DFT results

r²SCANh run on Mg₃WO₆ (Pc) finished: volume = 10.1 Å³/atom